1. non-crystalline InGaZnO4 formed by cooling at 270 kelvin per picosecond, O atom (of a hydroxyl; neighbours In at 2.18 Å (which has 5 O), In at 2.20 Å (5 O), Zn at 2.45 Å (4 O); H at 0.990 Å; 0.99 Å from the defect) at an O vacancy holding two H (charge +2; as one H on metal and a hydroxyl; the missing O was bonded to 2 In and 2 Ga; nearest metals Ga at 1.8 Å, In at 2.0 Å, Ga at 2.4 Å, In at 2.6 Å and In at 3.7 Å): r²SCAN ΔSCF (remark: a learned potential made the glass; without the cell's charged background, about 0.2 eV higher per unit of positive charge) O 1s core-level binding energy shift relative to the O average in the defect-free film 1.45 eV